Simulation summary

r2SCAN+rVV10 with HSE06 band edges run on InPO₄(112)/AlP(110) stack finished: valence offset (film less substrate) = -2.58 eV, conduction offset (film less substrate) = -0.32 eV
r2SCAN+rVV10 run on Nb(110) bonded to LiF(001) (remark: this method failed a lab check: a work of adhesion's change between two substrates) finished: work of separation = 0.35 J/m², work of adhesion (at most twice the metal's surface energy) = 0.35 J/m², contact angle = 149 degrees
DFT-r2SCAN run on a-SiO₂/mostly crystalline HfO₂ interface with a 75/25 Al/Ti mixed-oxide layer (remark: a learned potential made the glass) finished: threshold shift = 0.167 V, added thickness = 2.098 Å, energy per cation from its crystalline oxide = 0.366 eV
r2SCAN with HSE06 band edges run on Pd₃P on top of SiGe(100) (remark: this method failed its lab check) finished: electron barrier = 0.70 eV, hole barrier = 0.33 eV
r2SCAN+rVV10 with HSE06 band edges run on Ru(0001)/ML h-BN junction finished: electron barrier = 2.958 eV, hole barrier = 2.663 eV
r2SCAN+rVV10 with HSE06 band edges run on Ca₃SnO(100)/OsSb₂(101) stack finished: valence offset (film less substrate) = 0.83 eV, conduction offset (film less substrate) = 0.19 eV
DFT-HSE06 run on (010)-oriented NiGe contact on (001)-oriented germanium, with bismuth substituted for germanium at the interface, areal density 1.55 × 10¹⁴ cm⁻² (remark: an idealized interface; the same calculation in r2SCAN failed its lab check) finished: energy relative to the main interface site (in place of Ge, in the interior of Ge) = 1.09 eV, energy relative to the main interface site (in place of Ge, in the third atomic layer of Ge) = 0.35 eV, energy relative to the main interface site (in place of Ge, in the first atomic layer of Ge) = 0.00 eV, energy relative to the main interface site (in place of Ge, in the interior of NiGe) = 0.92 eV
r2SCAN+rVV10 run on Im-3m Fe(100) on Pca21 CoAsS(010) (remark: this method failed a lab check: work of separation) finished: work of separation = 2.36 J/m²
r2SCAN+rVV10 run on Rh(111) bonded to diamond-type C(111) finished: spacing = 1.93 Å
r2SCAN+rVV10 run on Im-3m Ta(110) on Cm InGa3N4(010) [wurtzite (11-20)] (remark: this method failed a lab check: work of separation) finished: work of separation = 3.35 J/m²
r2SCAN with HSE06 band edges run on Fe₂As on top of ZnO(0001) (remark: this method failed its lab check) finished: electron barrier = -0.37 eV, hole barrier = 2.87 eV
r2SCAN+rVV10 with HSE06 band edges run on Ti₄O₅(001)/Ca₄Bi₂O(001) stack (remark: this method failed a lab check: a barrier's change between two metals on one substrate) finished: electron barrier = 0.74 eV, hole barrier = 0.18 eV